First-principles data

At the r2SCAN level, the MgAu2Ga (10-12) surface in P63/mmc (outermost layer MgAu, subsurface 2 Ga) shows a WF of 4.0 eV. At the r2SCAN level, the LiTaO3 (011) surface in Pnma (outermost layer O, subsurface half a plane of Li and TaO, from the bulk band edges) shows an E_vac − E_VBM of 7.9 eV. According to r2SCAN with HSE06 band edges, a phosphorus monovacancy (VP) in CdAsP in I212121 (remark: further charges may be stable) has a (-1/+1) defect level above the top of the valence band of 1.07 eV and a (-1/+1) defect level below the bottom of the conduction band of 0.08 eV. At the r2SCAN level, the MnCo6Al5 (001) surface in Cmmm (outermost layer half a plane of Al, subsurface 3 Co) shows an outward shift δz of outer Al atoms with respect to mid-slab of -0.06 angstrom.